DFT results

Q: What does vdW-DF give for TaNbFe4Pt2 (P4/mmm) (1 + 1 superlattice) (remark: doubtful: it includes the strain energy of another functional's geometry)?
A: The heat of formation is -0.22 eV atom⁻¹.

Task: estimate the WC result for Hf3Zr3Ru4Ir2 (P4/mmm) (1 + 1 superlattice).
Answer: mean density of states in a window of roughly ±0.4 eV centred on EF 0.605 states/eV per atom

Task: estimate the v2-sregTM result for BaCo2GaAs (Cmme) (2 + 2 superlattice).
Answer: mean density of states in a window of roughly ±0.4 eV centred on EF 0.672 states/eV per atom, spin polarization ratio near the Fermi energy 5.67 % and largest atomic spin magnetic moment 0.413 μB

Q: What does DFT-PBEsol give for Ba2CaMgPb2 (P2_1/c) (2 + 2 superlattice)?
A: The heat of formation is -0.57 eV atom⁻¹.

Q: What does mBJ give for ordered Cd0.5Hg0.5S (R3m)?
A: The electron band mass is 0.17 m_e.

Q: What does hybrid DFT (HSE06) give for PtAuAl (Cmme) (2 + 2 superlattice)?
A: The heat of formation is -0.65 eV atom⁻¹.

Task: estimate the DFT (r2SCAN) result for W2Pt2AlCu (P21/m) (2 + 2 superlattice).
Answer: mean density of states in a window of roughly ±0.4 eV centred on EF 0.500 states/eV per atom

Q: What does DFT-PBEsol give for Ta3Nb3GaPt (R-3) (2 + 2 superlattice)?
A: The heat of formation is -0.30 eV atom⁻¹.

Q: What does WC give for ordered Sn0.5Ge0.5S (Pmc2_1) (1 + 1 superlattice)?
A: The reciprocal of the direction-averaged inverse hole effective mass is 0.672 m_e.

Task: estimate the MGGAC result for a 2D slab of Sb2SSe2.
Answer: calculated bandgap 1.07 eV

Task: estimate the DFT-PBEsol result for Ba2SrMgS4 (P2/m).
Answer: mean atomic volume 26.9 Å³/atom

Q: What does DFT-PBEsol give for Sn3Pb3SeSTe4 (Pm) (1 + 1 superlattice)?
A: The calculated bandgap is 0.00 eV.